TiNi$_4$Ir (C2/m)
functional: r2SCAN meta-GGA
C$_{44}$: 96.5 GPa
C$_{55}$: 73.7 GPa
C$_{66}$: 110 GPa
C$_{15}$: 45.8 GPa
C$_{25}$: -31.7 GPa
C$_{35}$: -6.0 GPa